First-principles data

crystal; case; method; remark; result
aqueous [Mn(C2H6O7P2)(H2O)4]; "octahedral, sextet, ligand bound by 2 phosphoryl O, protonated at alcohol O and phosphoryl O ×2; ligand, in any protonation state: 1-hydroxyethane-1,1-diphosphonate"; B3LYP-D4/C-PCM with 12 explicit outer waters; -; "mean bond length from Mn to the ligand's phosphoryl O 2.186 Å; mean bond length from Mn to water 2.233 Å; number of hydrogen bonds donated to the outer waters 8; number of hydrogen bonds accepted from the outer waters 7"
CH2CCH2 on the (10-11) surface of ruthenium; -; optB88-vdW//rev-vdW-DF2; the same calculation in rev-vdW-DF2 missed its lab check; "adsorption energy (negative if bound) -2.69 eV; formation energy (against CH4(g) and H2(g)) 1.96 eV"
thermal ALD of Ir on Ir(211) using CpIr(1,3-butadiene) and H2O; doses: 10 Pa for 2 s then 100 Pa for 10 s, with 5 s purges; a mean-field microkinetic model on rev-vdW-DF2 (worse than guessing on published processes); "this model missed its lab check; every site acts as a step edge in the model; the precursor already loosens a ligand as it lands; the model has no sink for the precursor's carbon, so any that stays limits growth; no growth of Ir, with solid C favoured; that may be false, as this functional puts deposition too far uphill"; "net Ir growth per cycle (200 °C) 0.00 atoms/nm²; net Ir growth per cycle (300 °C) 0.00 atoms/nm²"
a-InGaZnO4 model prepared by cooling at 3 K/ps; "O atom (bonded to 2 In and 2 Ga; 3.92 Å from the defect) at interstitial H (charge -1; as a hydroxyl; nearest metals Ga at 2.4 Å, In at 2.5 Å, In at 2.8 Å, In at 3.2 Å and Zn at 3.3 Å)"; r²SCAN; "such values missed their lab check; a learned potential made the glass; it may ionize in a larger cell; metals trap two of the electrons, and in HSE06 such forms are almost never as stable as charge +1; includes a lasting rearrangement of the glass; the sign means little, as η is near 1"; "quadrupole coupling C_Q of ¹⁷O 2.09 MHz; field-gradient asymmetry η 0.99"
CF2 adsorbed on bare NiAl(110); coverage 1.08 per nm², reacted: split into CF (on Al and Ni) and F (on Al), 1 C-F bond opened; r2SCAN+rVV10; "this method missed its lab check; other products may be lower"; reactive adsorption energy from the gas (negative if exothermic) -3.45 eV
gas-phase dissociative ionization e⁻ + Si(CH2tBu)(OMe)3 → Si(OMe)3 + CH2tBu⁺ (rearranged) + 2 e⁻; -; B2GP-PLYP-D3(BJ)//ωB97X-D3(BJ); not checked against measurements; thermochemical threshold energy at 0 K 10.41 eV
Sc on the Al site at the Σ11 (113)[1-10] symmetric tilt grain boundary in L1_2 Al3Sc; areal concentration: one antisite defect in every 1.11 nm²; PBEsol; not checked against measurements; Rice-Wang change in the work of separation per antisite atom (negative if embrittling) (antisite atom at its most stable site on either fracture surface) -0.38 eV
the asymmetric 52.2° grain boundary (3 -4 0)/(2 -11 10) (Σ75) in CsCl-type RuAl; -; r²SCAN; -; "excess volume per area 0.36 Å; shortest Al-Al distance 2.46 Å; shortest Al-Ru distance 2.38 Å; shortest Ru-Ru distance 2.37 Å"
OH-terminated α-cristobalite SiO2(101) bearing 4.9 single Si–OH groups per square nanometer; "surface O atom (bonded to 2 Si, and to Zr of the adsorbate; 1.3 Å below the adsorbate-free surface's top heavy atom) beside intact adsorbed ZrBr4, adsorbate coverage of 0.61 per nm²"; HSE06 ΔSCF on r2SCAN+rVV10 geometries; its lab check passed, but had no case like this; "core-level O 1s binding energy (from the vacuum level of the adsorbate-free surface, calibrated to one measured line) 538.83 eV; core-level O 1s binding-energy shift (relative to the substrate's own line) 0.88 eV"
surface reaction H2O_ads → OH_ads + H_ads on TiN(100), N/Ti termination; -; rev-vdW-DF2; -; "O-H distance in the transition state (breaking bond) 1.31 Å; magnitude of the transition state's imaginary frequency (rigid slab) 1033 cm-1; net Bader charge on the adsorbate in the transition state -0.15 e; zero-point correction to the forward barrier -0.13 eV"
amorphous indium gallium zinc oxide with an atomic ratio of In:Ga:Zn = 1:2:1; "Zn atom (bonded to 4 O; 3.90 Å from the defect) (the lower in coupling of 2 such) at an O vacancy (charge +2; the missing O was bonded to 1 In, 2 Ga and 1 Zn; nearest metals Ga at 2.4 Å, Zn at 2.5 Å, In at 2.5 Å, Ga at 2.8 Å and Ga at 3.6 Å)"; LAK on r2SCAN geometries; "such values missed their lab check; a learned potential made the glass"; quadrupole coupling C_Q of ⁶⁷Zn -14.9 MHz
TaF on Al-terminated Al3Ta(110); -; optB88-vdW//rev-vdW-DF2; the same calculation in rev-vdW-DF2 missed its lab check; formation energy (against Ta(s), HF(g) and H2(g)) -0.27 eV